First-principles data

cubic HfSc₃N₄ [Pm-3m], [001] axis strained uniaxially by -1.5% by DFT-PBE → softest optical mode frequency at q = 0 (negative if unstable) 191.2 cm⁻¹
monoclinic RuPtGeSi [P2₁] by DFT (r2SCAN) (remark: doubtful: it includes the strain energy of another functional's geometry) → heat of formation -0.40 eV per atom
monoclinic In₃GaAl₂Sb₆ [Cm], [100] axis strained uniaxially by +2.4% by DFT-PBEsol → first-shell In bond distance (max.) 2.852 angstrom, mean lateral strain ε_lat -0.528 %
tetragonal ordered PbHf₀.₅Ti₀.₅O₃ [P4mm], (100) biaxial strain, ε = +0.75% by DFT (r2SCAN) → directionally averaged hole effective mass (harmonic mean) 0.569 m_0, E(ε) − E(0) 1.058 meV/atom, ⟨σ∥⟩ (tension positive) 1.645 GPa